Computed values

At the r2SCAN on r2SCAN+rVV10 geometries level, the reaction Si-O + NH3 → Si-NH2 + H-O of one molecule with one Si-O bond in Al2SiO5 glass (one site chosen for a low-lying TS, bond length 1.61 Å, attacked Si neighbors: 4 O, leaving O neighbors: 1 Si + 1 Al, Si–O–Al angle: 122°) (remark: not checked against measurements; a learned potential made the glass; other bonds change too; the search is unsure in glasses with a metal) shows a ΔE(free molecule + empty glass → pre-reaction complex) of -0.41 eV.
At the rev-vdW-DF2 on r2SCAN+rVV10 geometries level, the reaction Si-O + HBr → Si-Br + H-O of one molecule with one Si-O bond in porous organosilica glass (SiCOH) with Me/Si = 2/3 (simulation cell: Si27C18O45H54) (for a single site chosen for its low-energy product, bond length 1.63 Å, the Si under attack bound to 3 O and 1 C and the departing O to 2 Si at 151° to that bond) (remark: not checked against measurements; the glass is a bond-switching model) shows a ΔE(free molecule + empty glass → pre-reaction complex) of -0.33 eV.
According to r2SCAN+rVV10, the reaction Si-Si + HF → Si-F + H-Si of one molecule with one Si-Si bond in a-SiC:H (42 at.% H, Si40C44H60) (at one representative 2.48 Å bond, attacked Si coordinated to 3 C and 1 Si, leaving Si coordinated to 3 C and 1 Si at 99°, 107° and 110° to that bond) (remark: not checked against measurements; the glass is a bond-switching model) has a ΔE(free molecule + empty glass → pre-reaction complex) of -0.43 eV.
According to PBE0-D3(BJ) on r2SCAN+rVV10 geometries, the reaction P=O + H2O → P(OH)-OH of one molecule with one P=O bond in P-doped amorphous SiO2 (PSG) with eight Si atoms for every P atom (simulation cell Si32P4O74) (at one representative 1.45 Å bond, attacked P with P–O bond lengths of 1.45, 1.55, 1.55 and 1.59 Å, double-bonded O bound to 1 P) (remark: not checked against measurements; the glass is a bond-switching model) has a ΔE(free molecule + empty glass → pre-reaction complex) of -0.47 eV.
According to r2SCAN on r2SCAN+rVV10 geometries, the reaction Si-O + H2O → Si-OH + H-O of one molecule with one Si-O bond in MgSiO3 glass (single site picked for low TS energy, d(Si–O) = 1.6 Å, attacked Si coordination 4 O, leaving O coordination 1 Si + 3 Mg, angles to the bond at that O = 116°, 118°, 139°) (remark: not checked against measurements; a learned potential made the glass; other bonds change too; the search is unsure in glasses with a metal; counted from a lower form of the glass) has a ΔE(free molecule + empty glass → pre-reaction complex) of -1.00 eV.
According to r2SCAN on r2SCAN+rVV10 geometries, the reaction Si-H + HCl → Si-Cl + H2 of one molecule with one Si-H bond in hydrogenated amorphous silicon carbon nitride (SiCN:H) with 39 at.% H (model composition Si36N22C28H54) (one 1.5 Å bond chosen for a low-energy saddle point, first coordination shell 1 H + 2 N + 1 C around the attacked Si and 1 Si around the leaving H) (remark: not checked against measurements; the glass is a bond-switching model) has a ΔE(free molecule + empty glass → pre-reaction complex) of 0.62 eV.
According to PBE0-D3(BJ) on r2SCAN+rVV10 geometries, the reaction Si-Si + H2 → Si-H + H-Si of one molecule with one Si-Si bond in a-Si:H supercell of composition H12Si108 (hydrogen atomic fraction 10%) (representative site, bond length 2.33 Å, first shell of attacked Si: 4 Si, first shell of leaving Si: 4 Si at 89°, 111°, 134° to the bond) (remark: not checked against measurements; a learned potential made the glass; some cells of the glass have a lower form) has a ΔE(free molecule + empty glass → pre-reaction complex) of -0.16 eV.
According to rev-vdW-DF2 on r2SCAN+rVV10 geometries, the reaction Si-O + HCl → Si-Cl + H-O of one molecule with one Si-O bond in amorphous organosilicate dielectric (SiCOH) containing one -CH3 group per silicon atom (simulated as Si22C22O33H66) (for a single site chosen for its low-energy product, bond length 1.65 Å, the Si under attack bound to 3 O and 1 C and the departing O to 2 Si at 128° to that bond) (remark: not checked against measurements; the glass is a bond-switching model) has a ΔE(free molecule + empty glass → pre-reaction complex) of -0.17 eV.
At the rev-vdW-DF2 on r2SCAN+rVV10 geometries level, the reaction Ge-O + H2O → Ge-OH + H-O of one molecule with one Ge-O bond in GeO2 glass (for one representative 1.75 Å Ge–O bond, attacked Ge coordinated by 4 O, leaving O by 2 Ge, Ge–O–Ge angle 132°) (remark: not checked against measurements; a learned potential made the glass; other bonds change too) shows a ΔE(free molecule + empty glass → pre-reaction complex) of -0.53 eV.
At the PBE0-D3(BJ) on r2SCAN+rVV10 geometries level, the reaction Si-N + HF → Si-F + H-N of one molecule with one Si-N bond in amorphous SiN:H containing 20 at.% hydrogen (modeled as Si44N62H26) (single typical site: bond length 1.8 Å, Si under attack with 4 N neighbors, departing N with 3 Si neighbors and angles to the bond of 113° and 140°) (remark: not checked against measurements; the glass is a bond-switching model) shows a ΔE(free molecule + empty glass → pre-reaction complex) of -0.20 eV.
According to r2SCAN on r2SCAN+rVV10 geometries, the reaction Si-O + H2O → Si-OH + H-O of one molecule with one Si-O bond in amorphous SiOCN with 11 at.% H (Si40O40N18C10H14 model) (one bond chosen as representative, 1.62 Å long, coordination 3 O + 1 N at the attacked Si and 2 Si at the leaving O, angle at that O 120°) (remark: not checked against measurements; the glass is a bond-switching model) has a ΔE(free molecule + empty glass → pre-reaction complex) of -0.46 eV.
According to r2SCAN on r2SCAN+rVV10 geometries, the reaction Si-N + HF → Si-F + H-N of one molecule with one Si-N bond in silicon-rich amorphous SiN:H network in which H makes up 13% of the atoms (Si52N56H16 cell) (attack on Si with 3 N and 1 Si neighbours at one 1.75 Å bond chosen for a low-lying transition state, the departing N joined to 3 Si at 113° and 116° to the bond) (remark: not checked against measurements; the glass is a bond-switching model) has a ΔE(free molecule + empty glass → pre-reaction complex) of -0.62 eV.
According to PBE0-D3(BJ) on r2SCAN+rVV10 geometries, the reaction B-O + HF → B-F + H-O of one molecule with one B-O bond in BSG (Si30B8O72, B:Si = 4:15) (single representative site, bond length 1.36 Å, bond angle 145° at the leaving O, nearest neighbors 3 O for the attacked B and 1 B and 1 Si for the leaving O) (remark: not checked against measurements; the glass is a bond-switching model) has a ΔE(free molecule + empty glass → pre-reaction complex) of -0.37 eV.
At the rev-vdW-DF2 on r2SCAN+rVV10 geometries level, the reaction Si-O + H2 → Si-H + H-O of one molecule with one Si-O bond in SiO2 glass (for one representative 1.63 Å Si–O bond, attacked Si coordinated by 4 O, leaving O by 2 Si, Si–O–Si angle 142°) (remark: not checked against measurements; a learned potential made the glass) shows a ΔE(free molecule + empty glass → pre-reaction complex) of -0.13 eV.
At the rev-vdW-DF2 on r2SCAN+rVV10 geometries level, the reaction Al-O + H2O → Al-OH + H-O of one molecule with one Al-O bond in amorphous Zr2Al2O7 (at one 1.82 Å bond picked as typical, with the attacked Al bonded to 5 O, and the leaving O to 1 Al and 2 Zr at angles of 108° and 136° to the bond) (remark: not checked against measurements; a learned potential made the glass; other bonds change too; the search is unsure in glasses with a metal) shows a ΔE(free molecule + empty glass → pre-reaction complex) of 1.42 eV.
According to r2SCAN+rVV10, the reaction B-N + NH3 → B-NH2 + H-N of one molecule with one B-N bond in amorphous SiBCN with 8% H (modelled as Si28B24N54C8H10) (at one 1.46 Å bond picked for a low transition state, with the attacked B bonded to 1 N and 2 C, and the leaving N to 1 B and 2 Si at angles of 98° and 130° to the bond) (remark: not checked against measurements; the glass is a bond-switching model; this glass's gap and easiest reactions may be those of defects) has a ΔE(free molecule + empty glass → pre-reaction complex) of -1.33 eV.